Calculated properties

Crystal & Symmetry & Method & Result \\
\hline
Ag4Al3InSr2 & P-4m2, No. 115 & DFT (r2SCAN) & interband contribution to ε2 at 3 eV 3.7; interband contribution to ε2 at 5 eV 4.1 \\
AgZn2Al3 & Cmc21 & DFT (r2SCAN) & interband contribution to ε2 at 3 eV 15; interband contribution to ε2 at 5 eV 2.8 \\
Y2NiZnC & P4/mmm & DFT (r2SCAN) & interband contribution to ε2 at 3 eV 8.7; interband contribution to ε2 at 5 eV 5.3 \\
Sn5Sb & P6/mmm & DFT (r2SCAN) & interband contribution to ε2 at 0.5 eV 128; interband contribution to ε2 at 0.75 eV 35; interband contribution to ε2 at 1 eV 22; interband contribution to ε2 at 1.25 eV 42; interband contribution to ε2 at 1.5 eV 34; interband contribution to ε2 at 2 eV 29 \\
Ag4MgZn8 & Pmm2, No. 25 & DFT (r2SCAN) & interband contribution to ε2 at 3 eV 12; interband contribution to ε2 at 5 eV 2.6 \\
Co6RhIr & P-6m2 & DFT (r2SCAN) & interband contribution to ε2 at 3 eV 17; interband contribution to ε2 at 5 eV 6.1 \\
Hf & R-3m & DFT (r2SCAN) & interband contribution to ε2 at 3 eV 14; interband contribution to ε2 at 5 eV 7.0 \\
CaGaRh2Y & Imm2, No. 44 & DFT (r2SCAN) & interband contribution to ε2 at 0.5 eV 62; interband contribution to ε2 at 0.75 eV 45; interband contribution to ε2 at 1 eV 27; interband contribution to ε2 at 1.25 eV 19; interband contribution to ε2 at 1.5 eV 16; interband contribution to ε2 at 2 eV 13 \\
Ga2Rh3Ti & P4/mmm, No. 123 & DFT (r2SCAN) & interband contribution to ε2 at 0.5 eV 25; interband contribution to ε2 at 0.75 eV 25; interband contribution to ε2 at 1 eV 33; interband contribution to ε2 at 1.25 eV 34; interband contribution to ε2 at 1.5 eV 20; interband contribution to ε2 at 2 eV 19 \\
MoTaW2 & Pmmm, No. 47 & DFT (r2SCAN) & interband contribution to ε2 at 3 eV 22; interband contribution to ε2 at 5 eV 21 \\
Ba2Pt4CuZn3 & P-4m2 & DFT (r2SCAN) & interband contribution to ε2 at 3 eV 12; interband contribution to ε2 at 5 eV 5.2 \\
BFeY2 & R3m, No. 160 & r2SCAN+rVV10 & interband contribution to ε2 at 0.5 eV 56; interband contribution to ε2 at 0.75 eV 34; interband contribution to ε2 at 1 eV 40; interband contribution to ε2 at 1.25 eV 28; interband contribution to ε2 at 1.5 eV 27; interband contribution to ε2 at 2 eV 19 \\
MgPd2Si2Sr & P-3m1, No. 164 & DFT (r2SCAN) & interband contribution to ε2 at 3 eV 5.7; interband contribution to ε2 at 5 eV 6.7 \\
AuCLa4 & C2/c, No. 15 & DFT (r2SCAN) & interband contribution to ε2 at 0.5 eV 72; interband contribution to ε2 at 0.75 eV 52; interband contribution to ε2 at 1 eV 36; interband contribution to ε2 at 1.25 eV 27; interband contribution to ε2 at 1.5 eV 20; interband contribution to ε2 at 2 eV 15 \\
Cu2GaLaNi & Imm2, No. 44 & DFT (r2SCAN) & interband contribution to ε2 at 3 eV 10; interband contribution to ε2 at 5 eV 5.1 \\
AgDyGe & P-62m, No. 189 & DFT (r2SCAN) & interband contribution to ε2 at 0.5 eV 15; interband contribution to ε2 at 0.75 eV 13; interband contribution to ε2 at 1 eV 20; interband contribution to ε2 at 1.25 eV 23; interband contribution to ε2 at 1.5 eV 22; interband contribution to ε2 at 2 eV 18 \\
Pd15SbSn4 & P4/mmm, No. 123 & DFT (r2SCAN) & interband contribution to ε2 at 0.5 eV 35; interband contribution to ε2 at 0.75 eV 37; interband contribution to ε2 at 1 eV 45; interband contribution to ε2 at 1.25 eV 61; interband contribution to ε2 at 1.5 eV 49; interband contribution to ε2 at 2 eV 33 \\
C2ISr2 & P-1, No. 2 & r2SCAN+rVV10 & interband contribution to ε2 at 0.5 eV 14; interband contribution to ε2 at 0.75 eV 5.0; interband contribution to ε2 at 1 eV 4.9; interband contribution to ε2 at 1.25 eV 5.1; interband contribution to ε2 at 1.5 eV 2.7; interband contribution to ε2 at 2 eV 3.3 \\
Ge3IrSc3 & Cmcm, No. 63 & DFT (r2SCAN) & interband contribution to ε2 at 0.5 eV 51; interband contribution to ε2 at 0.75 eV 28; interband contribution to ε2 at 1 eV 22; interband contribution to ε2 at 1.25 eV 26; interband contribution to ε2 at 1.5 eV 22; interband contribution to ε2 at 2 eV 15 \\
Sc6MnGa2 & P-62m & DFT (r2SCAN) & interband contribution to ε2 at 3 eV 12; interband contribution to ε2 at 5 eV 5.6 \\
HfRhIrIn & F-43m & DFT (r2SCAN) & interband contribution to ε2 at 3 eV 17; interband contribution to ε2 at 5 eV 16 \\
Mo6Se8Tl & R-3, No. 148 & DFT (r2SCAN) & interband contribution to ε2 at 3 eV 13; interband contribution to ε2 at 5 eV 12 \\
La2Mg6Sc & P6/mmm, No. 191 & DFT (r2SCAN) & interband contribution to ε2 at 3 eV 6.9; interband contribution to ε2 at 5 eV 5.0 \\
Au3Ta & Pmmn, No. 59 & DFT (r2SCAN) & interband contribution to ε2 at 0.5 eV 25; interband contribution to ε2 at 0.75 eV 37; interband contribution to ε2 at 1 eV 35; interband contribution to ε2 at 1.25 eV 35; interband contribution to ε2 at 1.5 eV 26; interband contribution to ε2 at 2 eV 20 \\